Task: estimate the PBEsol result for a (100) film of PdAuSn6Sb2 (about 12 Å thick (on the ordered crystal's own axes)).
Answer: density of states within about 0.2 eV of the Fermi energy 0.420 states/eV per atom